Calculated properties

formula & symmetry & case & method & remark & result \\
\hline
gas-phase dissociative electron attachment e⁻ + CoCp(CO)(CNMe) → Co(CO)(CNMe)⁻ + Cp & - & CNMe: methyl isocyanide & B2GP-PLYP-D3(BJ)//ωB97X-D3(BJ) & not checked against measurements; the double hybrid and the other functionals disagree; a ground state's spin is unsure & 0 K thermochemical threshold energy 4.21 eV \\
4H-CSi & - & magnesium–carbon complex (Mg$_\text{Si}$–C$_\text{Si}$), minimum-energy configuration at every charge state & HSE06 hybrid DFT & the spin is unsure; its two charges lie on unlike sites or axes; not checked against measurements & ε(-1/0) − E$_{v}$ 0.79 eV; ∂(ε(0/-1) − E$_{VBM}$)/∂P -32 meV/GPa; pressure coefficient of E$_{C}$ − ε(0/-1) 35 meV/GPa \\
zinc-blende CdTe & #216 & aluminum in an interstitial position (Al$_\text{i}$) & HSE06 + a hydrogenic model with r2SCAN's band mass & a lower state may be missing; spin-orbit coupling matters here, and is left out; the guest may have taken a host atom's site; this method missed its lab check & ε(0/+1) − E$_{v}$ 1.56 eV; E$_{c}$ − ε(0/+1) 0.01 eV \\
Co & #225 & unsupported Ø 0.99 nm nanowire with [110] axial orientation, made, periodic cell containing 18 atoms & RPBE on rescaled PBEsol geometries & not checked against measurements & energy ΔE above the bulk crystalline phase (T = 0 K) 0.590 eV per atom; effective surface energy γ$_{eff}$ at 0 K (excess energy per nominal area) 2.14 J/m^2 \\
reaction of Zr(OH)$_{3}$(OZrF$_{2}$(OH)) with HCl in water to yield ZrF$_{2}$Cl(OH) and Zr(OH)$_{4}$ & - & 1 M undissociated species in pure water, implicit solvent only & ωB97M-V/SMD//B3LYP-D4 & checked against only a few measurements & G(products) − G(reactants) at 25 °C -19.2 kJ/mol; ΔE$_{elec}$ of reaction -1.1 kJ/mol \\
hydroxylated monoclinic HfO$_{2}$(001), with 7.6 bridging OH per nm² & - & reaction O-H* + Zr(NMe2)4 → O-Zr(NMe2)3* + HNMe2 (first ligand exchange), cell area 1.06 nm² & rev-vdW-DF2//r2SCAN+rVV10 & r2SCAN+rVV10 missed its lab check on barriers; no saddle was found; the barrier from the intact adsorbed state is unknown & overall barrier for reaction and desorption, taken as the largest uphill energy difference from any earlier to any later state 0.47 eV \\
gaseous GeH2(PMe3) & - & name: dihydrido(trimethylphosphine)germanium & binary-encounter-Bethe (BEB) theory on G0W0 levels//ωB97X-D3(BJ) & not checked against measurements & ionization rate constant K$_{iz}$ for Maxwellian electrons at T$_{e}$ = 2 eV 1.3e-15 m³/s; ionization rate constant K$_{iz}$ for Maxwellian electrons at T$_{e}$ = 3 eV 7.5e-15 m³/s; ionization rate constant K$_{iz}$ for Maxwellian electrons at T$_{e}$ = 5 eV 3.7e-14 m³/s; ionization rate constant K$_{iz}$ for Maxwellian electrons at T$_{e}$ = 10 eV 1.6e-13 m³/s \\
Al(C$_{2}$H$_{5}$)$_{3}$/Al$_{3}$Ta(110) (Al-terminated, Al precoverage 17.2 nm⁻²) & - & supercell area of 1.4 nm² & optB88-vdW//rev-vdW-DF2 & the same calculation in rev-vdW-DF2 missed its lab check on clean surfaces & ΔE$_{ads}$ (negative for stable adsorption) -1.07 eV \\
Pnma NiSi(010) ∥ TaN(0001) (WC-type, Ta-terminated) coincidence interface with Si on an Ni site & - & one antisite atom per 1.42 nm², 5:19 coincidence of surface cells, 7.4° rotation, TaN strained by 3.5% and -3% & DFT (PBEsol) & the same calculation in r2SCAN missed its lab check; an idealized interface, with no sites tried inside the TaN; the conductor would break within itself first & work-of-separation change per antisite atom, Rice–Wang, TaN fracture surface (embrittling if negative) -0.07 eV \\
amorphous In-Ga-Zn-O (In:Ga:Zn = 1:4:1) & - & O atom (bonded to 1 Ga and 2 Zn at 1.90 to 1.98 Å), sample 3, generated by quenching, no defect introduced & LAK on r2SCAN geometries & such values missed their lab check; a learned potential made the glass & electric quadrupole coupling constant C_Q of the O-17 nucleus 3.54 MHz \\
(101) surface of α-cristobalite SiO$_{2}$ with 4.9 Q³ silanols/nm² & - & band of the rock of CH3 bonded to Hf (the higher in wavenumber of 2 such; one mode per cell) at the reacting site after the step O-H* + Hf(MeCp)2Me(OMe) → O-Hf(MeCp)2Me* + MeOH, 1.6 nm² surface cell & rev-vdW-DF2 & not checked against measurements; the product may have lower forms & IR band intensity per simulation cell (electric field along the surface normal) 0.6 km/mol \\
clean GaN(10$\bar{1}$0) & - & ordered monolayer of C6H6O (R-OH → RO* + H*, R = phenyl, H* on a surface anion), molecules packed at 4.06 per nm², 2 to a cell & BEEF-vdW on rev-vdW-DF2 geometries & this kind of calculation missed its lab check; such changes were mostly too negative & Φ$_{coated}$ − Φ$_{uncoated}$ (step in E$_{vac}$ at zero band bending) -0.27 eV \\
first intermediate in the aqueous cleavage of the Si-H bond of SiH(GeH3)2-H (a cluster model of SiGe) by OH⁻ with N(CH3)4⁺ & - & 3 further explicit waters, etchant at 1 mol/L, its parts already together, associative path; at this point: adduct & ωB97M-V/SMD//B3LYP-D4 & - & Wiberg bond order between the central Si and the leaving H 0.90; IAO-derived charge of the silicon center 0.68 e; IAO partial charge of the leaving hydrogen atom -0.17 e; Wiberg bond index of the newly formed Si–O bond 0.48 \\
layered hexagonal AlN alloyed with Sr and Si (12.5% and 12.5% of the cation sublattice, respectively), flat layers imposed & - & fully relaxed, single Al$_{36}$Sr$_{6}$Si$_{6}$N$_{48}$ SQS & r2SCAN+rVV10 & - & N effective coordination number 3.7; average bond length of N 1.923 Å \\
wurtzite AlN co-doped with Zn (8.33% of cation sites) and Ti (8.33% of cation sites) & - & (0001) thin film, in-plane biaxial strain -2%, one Al$_{40}$Zn$_{4}$Ti$_{4}$N$_{48}$ quasirandom supercell, homogeneous ferroelectric switching along the path through the planar h-BN-like configuration & DFT-LDA & not checked against measurements & ferroelectric switching barrier 483.5 meV per formula unit; reaction energy of polarization switching, E$_{final}$ − E$_{initial}$, without dopant rearrangement 3.8 meV per formula unit; half of the polarisation reversal 2P_s along the c-axis 142.4 μC cm⁻² \\
N2H4 adsorbed on bare TiN(111), ending in Ti & - & coverage 1.08 per nm², intact & r2SCAN+rVV10 & the slab's magnetism is unchecked; the slab's magnetism is probably much exaggerated; at best metastable, as a reacted form is lower in r2SCAN+rVV10 & shortest bond length between an N atom of the adsorbate and an Ti atom of the surface 2.22 Å; largest-magnitude change in N-N bond length on adsorption (signed) 0.058 Å; maximum change in N–H bond length upon adsorption 0.025 Å \\
a regular Si-O bond near the interface of HfO2/SiO2 on Si0.75Ge0.25(001) strained to Si & - & 0.5 Å into the amorphous SiO2 from interface 1, the upper (001) face of Si0.75Ge0.25 against SiO2, total charge 0, reaction: Si-O + HCl → Si-Cl + H-O & RPBE + transition-state theory with a kT/h prefactor & one path at one site in one model; not checked against measurements & log10 k$_{f}$ (k$_{f}$ in s⁻¹, ZPE-corrected) at 125 °C 3.6; log10 k$_{f}$ (k$_{f}$ in s⁻¹, ZPE-corrected) at 400 °C 7.6; log10 of the ZPE-corrected reverse rate constant in s⁻¹ at 125 °C 8.3; log10 of the ZPE-corrected reverse rate constant in s⁻¹ at 400 °C 10.4 \\
isolated Ge adatom on single-layer WS$_{2}$ & - & - & rev-vdW-DF2 & the same calculation in r2SCAN+rVV10 missed its lab check on barriers & surface migration energy by the hopping mechanism, easiest direction 0.337 eV \\
O vacancy near the interface of m-HfO$_{2}$(001) on a-SiO$_{2}$ & - & at a depth of 0.6 Å in amorphous SiO$_{2}$ from interface 1 & HISS & one site in one model; one charge is only metastable; the same calculation in HSE06 missed its lab check & defect level (-1/-2) measured from the valence band edge of monoclinic HfO$_{2}$ 6.90 eV \\
bare Rh(111) & - & Cl atom (in Cl2MoO; bonded to Mo, and to Rh of the surface) of reacted MoOCl4 (split into Cl2MoO (on Rh) and 2 × Cl (on Rh)), coverage 1.01 per nm² & r2SCAN ΔSCF on r2SCAN+rVV10 geometries & its lab check passed, but had no case like this; other products may be lower & Cl 2p3/2 core-level binding energy (CLBE, Fermi-level reference, aligned to one measured peak) 198.73 eV \\
diamond cubic Si & #227 & chlorine–selenium complex (Cl$_\text{i}$–Se$_\text{Si}$), charge 0, spin 1/2, about Cs symmetry, nucleus: Si with 3 Si at 2.34 to 2.35 Å and 1 Se at 2.41 Å, 4.15 Å from the atom with the most spin & HSE06 hybrid DFT & probably depends on the cell's size; sensitive to the k-mesh; the isotropic part lacks core polarization & isotropic HFCC of ²⁹Si -5.05 MHz; ²⁹Si dipolar hyperfine coupling T (A∥ = a$_{iso}$ + 2T) -5.72 MHz \\
a shorted capacitor of polar (Pca21) Hf0.5Zr0.5O2 (001) between Si-ended CoSi2(001) electrodes & - & 8 cation planes thick, ordered alloy, fluorite-type CoSi2 strained to fit the film, abrupt single-domain model, polarization counted from cubic fluorite, with 1/2 O removed and 1/2 F added for each outermost cation at its top interface, polarized toward the top interface, at the interface that the polarization points away from & r2SCAN+rVV10 & not checked against measurements; the electrode is strained by up to 5.1% & areal density of O(film)–Si(electrode) contacts 7.6 per nm²; smallest interatomic separation between film-side O and electrode-side Si 1.67 Å; mean separation of film O and electrode Si atoms in contact across the interface 1.67 Å; areal density of Zr(film)–Si(electrode) contacts 7.6 per nm²; smallest interatomic separation between film-side Zr and electrode-side Si 3.18 Å; mean separation of film Zr and electrode Si atoms in contact across the interface 3.27 Å \\
Si vacancy near the nitrided SiO$_{2}$/4H-SiC interfaces on both polar faces & - & 5.8 Å into the 4H-SiC from interface 1, the Si face, (0001), of 4H-SiC against nitrided SiO2, at a site bonded to 4 C & TASK & one site in one model; the defect moves or rebonds away from this site; includes a wider rearrangement of the stack; the same calculation in HSE06 missed its lab check & effective correlation energy U for defect charge q = +1 0.65 eV; effective correlation energy U for defect charge q = 0 -0.65 eV \\
gaseous B(OH2) & - & name: aquaboron & B2GP-PLYP-D3(BJ)//ωB97X-D3(BJ) & not checked against measurements; the neutral has a lower form; this method's vertical and adiabatic electronic energies are in an impossible order, so at least one is poor & AEA (anion consists of loosely bound fragments) 5.76 eV \\